| Compound | Case | Method | Remark | Relative potential energy (reference: substrate at rest, projectile far from the surface) [eV] |
|---|---|---|---|---|
| clean (-111) surface of monoclinic HfO2 | one impact of a neutral 25 eV Ar atom, polar angle 30° from the surface normal, flight line 1.97 Å from O 1.0 Å down from the top and 0.48 Å from Hf 1.5 Å down from the top, slab temperature 0 K, taken at the force maximum on the projectile | r2SCAN+rVV10 on r2SCAN geometries | not checked against measurements; one trajectory, not a mean | 17.27 |
| (111)-oriented Si slab with each top Si atom singly terminated by Cl | one impact of a neutral 25 eV Ar atom, θ = 0°, impact point 0.1 Å from the uppermost Si atom, impact parameter 0.10 Å to an Cl at +2.1 Å and 0.10 Å to an Si at 0 Å relative to the top, Ts = 0 K, at the instant of maximum projectile force | r2SCAN | not checked against measurements; one trajectory, not a mean | 13.63 |